Simulation summary

r²SCAN run on fcc Sn (remark: doubtful: the k-mesh, or the interpolation on it, may be too coarse) finished: ΔE relative to I4/mmm = 23.69 meV per atom
PBEsol run on Pt8In2Te [#123] finished: average DOS within approximately ±0.4 eV of the Fermi level = 0.391 states/eV per atom
PBE run on Fe2Co2PtNi7 [#25] finished: longest Co–X distance (X = first-shell neighbor) = 2.593 angstrom
PET-OMat-S+D3(BJ) (machine-learned potential) run on ordered Ga0.75Al0.25P0.75As0.25 [#160], -1.5% (11-20) biaxial strain finished: average volume per atom = 20.4 Å³ per atom
r2SCAN+D3(BJ) run on ordered W0.5Mo0.5Se1.5Te0.5 [#156], -1.2% (0001) biaxial strain finished: unit-cell edge length a = 3.316 angstrom, c lattice constant = 26.78 angstrom, ρ = 8.390 g cm⁻³, ⟨dNN⟩ = 2.556 angstrom, shortest Mo–neighbor distance in the first coordination shell = 2.520 angstrom, longest Mo–X distance (X = first-shell neighbor) = 2.693 angstrom
vdW-DF-C09 run on Cs2FI [#127] finished: heat of formation = -2.46 eV/atom
PBEsol run on LaCoO3 [#74], without spin polarization (remark: doubtful) finished: average DOS within approximately ±0.2 eV of the Fermi level = 0.408 states/eV per atom
PBE run on ordered Mg0.25Zn0.75O [#6], at 8 gigapascals finished: average volume per atom = 11.7 Å³ per atom